Computed values

r2SCAN predicts that the (100) surface of MnNiAs (F-43m) has a surface energy σ of 1.42 J/m².

r2SCAN, for the best-conducting or the mean polarisation gives Mg₂Hf₆CN₇ (Fm3̄m) an energy of the lowest-lying plasmon mode for the most conducting or the mean polarization of 2.41 eV.